Calculated properties

LaYGa$_2$Al$_2$ in P-3m1, No. 164 was studied in HSE06 (remark: doubtful: it includes the strain energy of another functional's geometry), where its formation energy from the elements equals -0.69 eV atom⁻¹.
TaV$_2$Ge$_2$ in P4/mbm, No. 127 was studied in PET-OMAD-S (machine-learned potential), where its formation energy from the elements equals -0.33 eV atom⁻¹.
Li$_9$Si$_2$Ge in Immm, No. 71 was studied in optPBE-vdW, where its formation energy from the elements equals -0.28 eV atom⁻¹.
Sc$_2$Bi$_3$SbTe$_9$ in Cm, No. 8 was studied in r2SCAN+D3(BJ), where its formation energy from the elements equals -0.63 eV atom⁻¹.
Fe$_3$Co$_2$Pd in P4/mmm, No. 123 was studied in MACE-MPA-0 (machine-learned potential), where its formation energy from the elements equals -0.02 eV atom⁻¹.
La$_2$Al$_4$SnSi$_3$ in Amm2, No. 38 was studied in r²SCAN, where its formation energy from the elements equals -0.35 eV atom⁻¹.
Within r²SCAN, TaNbAs$_2$ in Pc, No. 7 is found to have a formation energy from the elements of -0.72 eV atom⁻¹.
Sc$_4$Li$_2$Al$_3$Ga in Amm2, No. 38 was studied in r²SCAN, where its formation energy from the elements equals -0.33 eV atom⁻¹.
Within HSE06, MgZn3Pt6Si2 in R3m (remark: doubtful: it includes the strain energy of another functional's geometry) is found to have a formation energy from the elements of -0.69 eV atom⁻¹.
Within WC, LaCdIn$_2$Al$_4$ in P4/mmm, No. 123 is found to have a formation energy from the elements of -0.09 eV atom⁻¹.
Within PBEsol, ScAgGe in P-6m2 is found to have a formation energy from the elements of -0.53 eV atom⁻¹.
Within HSE06, SrBe$_2$P$_2$ in I4/mmm, No. 139 is found to have a formation energy from the elements of -0.81 eV atom⁻¹.